Q: What does LDA on r2SCAN+rVV10 geometries give for an m-ZrO₂ (001) slab in vacuum (P21/c, 6 cation layers) (2×1 in-plane supercell, bare slab, 2 Sc replacing Zr plus 1 O vacancy in a 54 Å² cell, dopants in the topmost cation layer) (remark: the same calculation in r2SCAN+rVV10 missed its lab check; the doped film is only metastable with the dopants in the middle; includes a rearrangement of a face with the dopants in the middle)?
A: The segregation energy relative to the film centre, negative if favourable is -0.758 eV per Sc.